Computed values

## tetragonal ScHfTaO$_{6}$ in P4$_{2}$nm, #102, +1.5% [100] uniaxial strain
MACE-MPA-0+D3(BJ) (machine-learned potential) results
strain energy per atom: 1.073 meV per atom
uniaxial tensile stress (negative in compression): 1.920 GPa

## orthorhombic HgBe$_{3}$S$_{2}$Se$_{2}$ in Pmm2, #25, +1.6% biaxial strain in (001), no Poisson relaxation
SCAN+rVV10 results
strain energy per atom: 4.881 meV per atom
⟨σ$_{∥}$⟩ (tension positive): 2.675 GPa

## cubic Rb$_{3}$TeF in Pm-3m, #221, +3% biaxial strain in (001), no Poisson relaxation
PET-OMAD-S (machine-learned potential) results
strain energy per atom: 7.911 meV per atom
⟨σ$_{∥}$⟩ (tension positive): 1.239 GPa

## orthorhombic MnFe$_{2}$ in Cmcm, #63, +2.4% equibiaxial strain in (100)
PET-OMat-S (machine-learned potential) results
strain energy per atom: 10.79 meV per atom
⟨σ$_{∥}$⟩ (tension positive): 5.224 GPa

## cubic KNaTa$_{2}$O$_{6}$ in Fm-3m, #225, -4.5% equibiaxial strain in (001)
MACE-MPA-0 (machine-learned potential) results
strain energy per atom: 83.89 meV per atom
⟨σ$_{∥}$⟩ (tension positive): -26.02 GPa

## monoclinic Pb$_{6}$S$_{5}$ in C2/m, #12, +2% equibiaxial strain in (001)
HSE06 hybrid DFT results
strain energy per atom: 3.373 meV per atom
⟨σ$_{∥}$⟩ (tension positive): 0.970 GPa

## alpha-Bi$_{2}$SeO$_{5}$, +1.5% equibiaxial strain in (001)
SevenNet-l3i5+D3(BJ) (machine-learned potential) results
strain energy per atom: 1.636 meV per atom
⟨σ$_{∥}$⟩ (tension positive): 1.047 GPa

## monoclinic As$_{4}$Se$_{3}$Te$_{3}$ in Cm, #8, -3% biaxial strain in (100), no Poisson relaxation
rVV10 results
strain energy per atom: 18.00 meV per atom
⟨σ$_{∥}$⟩ (tension positive): -3.851 GPa

## MgLiCuSnS4 in I-4, +2% biaxial strain in the (001) plane
SevenNet-l3i5 (machine-learned potential) results
strain energy per atom: 2.920 meV per atom
⟨σ$_{∥}$⟩ (tension positive): 1.055 GPa

## tetragonal Y$_{2}$BiO$_{2}$ in I4/mmm, #139, +2.4% equibiaxial strain in (100)
DFT-LDA results
remark: doubtful
strain energy per atom: 7.247 meV per atom

## 1T-HfS$_{2}$, -0.75% equibiaxial strain in (0001)
r2SCAN+D3(BJ) results
strain energy per atom: 1.583 meV per atom
⟨σ$_{∥}$⟩ (tension positive): -1.403 GPa

## AlBN2 in P-4m2, +0.75% biaxial strain in the (110) plane
DFT (PBEsol) results
strain energy per atom: 1.198 meV per atom
⟨σ$_{∥}$⟩ (tension positive): 3.318 GPa

## orthorhombic Ta$_{2}$O$_{5}$ in Cmmm, #65, +2% equibiaxial strain in (001)
PET-OMAD-S (machine-learned potential) results
strain energy per atom: 18.32 meV per atom
⟨σ$_{∥}$⟩ (tension positive): 10.16 GPa

## tetragonal GeSi$_{2}$ in I4$_{1}$/amd, #141, +2% [100] uniaxial strain
DFT (PBEsol) results
strain energy per atom: 3.715 meV per atom
uniaxial tensile stress (negative in compression): 2.876 GPa

## tetragonal GaAl$_{3}$N$_{4}$ in P-4m2, #115, +2% equibiaxial strain in (100)
r2SCAN meta-GGA results
strain energy per atom: 11.91 meV per atom
⟨σ$_{∥}$⟩ (tension positive): 8.959 GPa

## tetragonal K$_{2}$Ca$_{2}$BiAs in P4mm, #99, +1.5% equibiaxial strain in (001)
r2SCAN meta-GGA results
strain energy per atom: 1.765 meV per atom
⟨σ$_{∥}$⟩ (tension positive): 0.493 GPa

## trigonal GeS in P3m1, #156, +1% equibiaxial strain in (0001)
rev-vdW-DF2 results
strain energy per atom: 1.088 meV per atom
⟨σ$_{∥}$⟩ (tension positive): 0.733 GPa

## monoclinic PbCdSn$_{2}$Te$_{4}$ in P2/m, #10, -2.4% [001] uniaxial strain
r2SCAN meta-GGA results
strain energy per atom: 2.795 meV per atom
uniaxial tensile stress (negative in compression): -1.147 GPa

## hexagonal YSH in P6$_{3}$/mmc, #194, -2% equibiaxial strain in (11-20)
SCAN+rVV10 results
strain energy per atom: 9.668 meV per atom
⟨σ$_{∥}$⟩ (tension positive): -4.796 GPa

## Cd2Zn3S2Se3 in R3m, -2% biaxial strain in the (11-20) plane
r2SCAN meta-GGA results
strain energy per atom: 6.443 meV per atom
⟨σ$_{∥}$⟩ (tension positive): -2.171 GPa

## tetragonal RbMgBi in P4/nmm, #129, -2.25% equibiaxial strain in (110)
mBEEF results
strain energy per atom: 5.503 meV per atom
⟨σ$_{∥}$⟩ (tension positive): -1.090 GPa

## wurtzite ZnS in P6$_{3}$mc, #186, -2.4% uniaxial deformation along [11-20], cell otherwise fixed
Stillinger-Weber (force field) results
strain energy per atom: 4.971 meV per atom
uniaxial tensile stress (negative in compression): -3.714 GPa

## C40 CrSi2 in P6222, -1% biaxial strain in the (0001) plane
BLYP results
strain energy per atom: 2.581 meV per atom
⟨σ$_{∥}$⟩ (tension positive): -3.389 GPa

## tetragonal Cu$_{2}$InGaSe$_{4}$ in I-4, #82, -1% [110] uniaxial strain
DFT (PBEsol) results
strain energy per atom: 0.503 meV per atom
uniaxial tensile stress (negative in compression): -0.718 GPa

## Rb2LiRhBr6 in P-3m1, +2% uniaxial strain along [11-20]
DFT (PBEsol) results
strain energy per atom: 0.759 meV per atom
uniaxial tensile stress (negative in compression): 0.398 GPa

## rhombohedral MgCd$_{3}$S$_{2}$Se$_{2}$ in R3m, #160, +1% equibiaxial strain in (0001)
PET-OMat-S (machine-learned potential) results
strain energy per atom: 1.609 meV per atom
⟨σ$_{∥}$⟩ (tension positive): 1.174 GPa

## trigonal CaAu$_{2}$AgZn$_{2}$ in P-3m1, #164, -3% equibiaxial strain in (0001)
MACE-MPA-0 (machine-learned potential) results
strain energy per atom: 14.92 meV per atom
⟨σ$_{∥}$⟩ (tension positive): -4.008 GPa

## cubic Mg$_{2}$SiO$_{4}$ in Fd-3m, #227, -1.5% [111] uniaxial strain
PET-MAD-S 1.6 (machine-learned potential) results
strain energy per atom: 2.160 meV per atom
uniaxial tensile stress (negative in compression): -4.971 GPa

## tetragonal Ir$_{3}$In$_{2}$Al in P4/mmm, #123, +1.2% equibiaxial strain in (001)
PET-OMat-S (machine-learned potential) results
strain energy per atom: 2.772 meV per atom
⟨σ$_{∥}$⟩ (tension positive): 2.312 GPa

## orthorhombic K$_{3}$F$_{2}$Br in Immm, #71, +4.5% [100] uniaxial strain
SG4 results
strain energy per atom: 2.622 meV per atom
uniaxial tensile stress (negative in compression): 0.810 GPa

## tetragonal AgCuAl$_{2}$Te$_{4}$ in I-4, #82, +2% equibiaxial strain in (100)
r2SCAN meta-GGA results
strain energy per atom: 4.404 meV per atom
⟨σ$_{∥}$⟩ (tension positive): 1.196 GPa

## hexagonal CdS, +2% [0001] uniaxial strain
MACE-MPA-0 (machine-learned potential) results
strain energy per atom: 2.194 meV per atom
uniaxial tensile stress (negative in compression): 1.359 GPa